Computed values

We ran DFT-HSE06 on the barium pyrovanadate (010) surface (#12) (Ba-terminated, with 2 O beneath, from the bulk band edges) and found that its conduction band minimum below the vacuum level is 0.98 eV.

We ran DFT-r2SCAN on the (11-23) surface of Sr2Zr7O16 (R-3) (ending in 2 O over 3 O, from the bulk band edges) and found that its conduction band minimum below the vacuum level is 2.05 eV.

When the O6SbSmSr2 (10-1) surface (#14) (O-terminated, with O and O beneath, from the bulk band edges) is calculated with DFT-HSE06 (remark: 4f levels left out), the conduction band minimum below the vacuum level is 1.20 eV.

We ran DFT-HSE06 on the (001) facet of Gd11Y5O24 (gadolinium yttrium oxide) (#5) (GdO3-terminated, with GdY beneath, from the bulk band edges) and found that its conduction band minimum below the vacuum level is 0.28 eV.

When the hafnium disulfide (0001) surface (#166) (S-terminated, with Hf, S and S beneath, from the bulk band edges) is calculated with r²SCAN+rVV10, the conduction band minimum below the vacuum level is 5.27 eV.

We ran DFT-HSE06 on the (10-1) surface of Ga3AlN4 (Cm) (ending in Ga2N2 over GaAlN2, from the bulk band edges) and found that its conduction band minimum below the vacuum level is 2.69 eV.

We ran DFT-HSE06 on the BaO6PtTe (11-22) surface (#149) (O-terminated, with 2 O beneath, from the bulk band edges) and found that its conduction band minimum below the vacuum level is 3.06 eV.

We ran r²SCAN+rVV10 on the Mo2S3Se (0001) surface (#187) (S-terminated, with Mo, S and Se beneath, from the bulk band edges) and found that its conduction band minimum below the vacuum level is 4.58 eV.

When the (110) facet of Mg3HgS4 (magnesium mercury sulfide) (#215) (MgHgS2-terminated, with Mg2S2 beneath, from the bulk band edges) is calculated with DFT-r2SCAN, the conduction band minimum below the vacuum level is 4.33 eV.

We ran DFT-HSE06 on the InAsO4·H2O (010) surface (#2) (terminated by H (out of OH), with O, H, O (out of OH) and In beneath, from the bulk band edges) and found that its conduction band minimum below the vacuum level is 3.63 eV.

When the (110) surface of BaGd2O4 (Fd-3m) (ending in half a plane of Gd over O, from the bulk band edges) is calculated with DFT-HSE06, the conduction band minimum below the vacuum level is -0.52 eV.

When the (112) facet of BaLa2FeS5 (barium lanthanum iron sulfide) (#140) (terminated by a half layer of Fe2S2, with S beneath, from the bulk band edges) is calculated with DFT-r2SCAN, the conduction band minimum below the vacuum level is 4.24 eV.

When the (210) facet of Ga3AlSb4 (gallium aluminum antimonide) (#215) (terminated by Al (out of GaAl), with a half layer of Sb, a half layer of Ga and 2 Sb beneath, from the bulk band edges) is calculated with DFT-HSE06, the conduction band minimum below the vacuum level is 3.65 eV.

When the (100) surface of MnGeS4 (C2/m) (ending in 2 S over MnGe, from the bulk band edges) is calculated with DFT-HSE06, the conduction band minimum below the vacuum level is 5.66 eV.

We ran DFT-HSE06 on the hafnium oxysulfide (111) surface (#198) (terminated by 3 S, with 3 Hf beneath, from the bulk band edges) and found that its conduction band minimum below the vacuum level is 3.65 eV.

We ran DFT-HSE06 on the (010) surface of InGaS3 (Cmc21) (ending in S over S and Ga, from the bulk band edges) and found that its conduction band minimum below the vacuum level is 4.57 eV.

When the orthorhombic chromium vanadate (112) surface (terminated by 2 O, with O beneath, from the bulk band edges) is calculated with DFT-HSE06, the conduction band minimum below the vacuum level is 4.65 eV.

When the F4HKOTe (10-1) surface (#4) (terminated by 2 F, with Te beneath, from the bulk band edges) is calculated with DFT-HSE06, the conduction band minimum below the vacuum level is 1.37 eV.

We ran DFT-HSE06 on the (10-110) facet of TlTbSe2 (thallium terbium selenide) (#166) (Se-terminated, with TlTb beneath, from the bulk band edges) (remark: 4f levels left out) and found that its conduction band minimum below the vacuum level is 2.86 eV.

We ran DFT-HSE06 on the (100) facet of BiIn2Te4 (bismuth indium telluride) (#126) (Te-terminated, with Te and BiIn2 beneath, from the bulk band edges) and found that its conduction band minimum below the vacuum level is 4.34 eV.

When the (010) facet of HgP2 (mercury phosphide) (#33) (P-terminated, with Hg beneath, from the bulk band edges) is calculated with DFT-HSE06, the conduction band minimum below the vacuum level is 3.40 eV.

We ran DFT-r2SCAN on the (011) facet of CuMnCrO4 (copper manganese chromium oxide) (#74) (Cu-terminated, with 3 O beneath, from the bulk band edges) and found that its conduction band minimum below the vacuum level is 5.49 eV.

We ran DFT-r2SCAN on the (001) surface of AgAuF4 (I4/mcm) (ending in half a plane of Au over 2 F, from the bulk band edges) and found that its conduction band minimum below the vacuum level is 6.17 eV.

When the tricalcium aluminate (103) surface (#139) (O-terminated, with Ca beneath, from the bulk band edges) is calculated with DFT-HSE06, the conduction band minimum below the vacuum level is 1.94 eV.